Computed values

When a Si substitutional on Ge (site 1 of 2) in monoclinic Ge₂O₈TiZr (P2, No. 3) (1 in 4) is calculated with DFT-r2SCAN, the lattice parameter a is 4.616 angstrom, the b is 5.307 angstrom, the unit-cell parameter c is 4.875 angstrom, the mean distance between the dopant and its 6 nearest neighbours is 1.821 angstrom and the per-atom volume change ΔV/V0 is -2.148 %.
When MnRu3In4Sn4 (P4) is calculated with DFT-PBEsol, the E_form is -0.08 eV per atom.
We ran HISS on Ga substituting for In (site 6 of 7) in In7P2As2Sb3 (R3m) (14.3% Ga) and found that its calculated widest band gap in the vicinity of the Fermi level is 0.314 eV and its calculated ε(lowest unoccupied) − ε(highest occupied) is 0.314 eV.
When a (001) slab of monoclinic Ga₂NbV₂ (C2/m, No. 12) (9.7 Å film) is calculated with vdW-DF-C09, the vacuum work function is 2.99 eV.
We ran r²SCAN+rVV10 on a neutral Mg interstitial in CaMg6Y2 (P-31m) (54-atom cell, from the pure elements) (remark: doubtful: it includes the strain energy of another functional's geometry) and found that its E_f is 0.33 eV.
We ran DFT-PBEsol on a Cl substitutional on Se (4-fold site) in cubic AlSe₈W₄ (F-43m, No. 216) (1 in 16) (remark: doubtful: the cells may differ in a second way, such as a distortion that only some of them made, so their differences needn't come from the stated change) and found that its DOS near EF (about ±0.4 eV) is 0.466 states/eV per atom.
When a (001) slab of monoclinic CuIn₂Sb₂ (P2₁/c, No. 14) (5.6 Å film) is calculated with DFT-r2SCAN, the mean NN distance is 2.626 angstrom, the geometric slab thickness excluding atomic radii is 4.793 angstrom and the closest atom–atom distance is 2.572 angstrom.
We ran DFT-HSE06 on a neutral Cd interstitial in Pb4CdSTe4 (P-1) (30-atom cell) and found that its calculated widest band gap in the vicinity of the Fermi level is 0.783 eV and its calculated ε(lowest unoccupied) − ε(highest occupied) is 0.000 eV.
When a (100) slab of tetragonal MnSb₂Sr (P4/nmm, No. 129) (6.5 Å film) is calculated with DFT-HSE06 (remark: not the ground state), the calculated Eg is 0.00 eV.
When monoclinic Ge₃Mo₂Si (Cm, No. 8) is calculated with DFT-PBEsol, the frequency of the lowest Γ-point optical mode (negative values denote imaginary frequencies) is 156.3 cm⁻¹.
We ran MS1 on a (110) slab of orthorhombic HgS₂Zn (Pmn2₁, No. 31) (10.6 Å film) and found that its E_vac − E_VBM is 6.00 eV.
When neutral Li at an interstitial site in monoclinic Mg₃O₄V (P2/c, No. 13) (32-atom cell, from the pure elements) is calculated with DFT-HSE06 (remark: doubtful: it includes the strain energy of another functional's geometry), the E_f is 6.08 eV.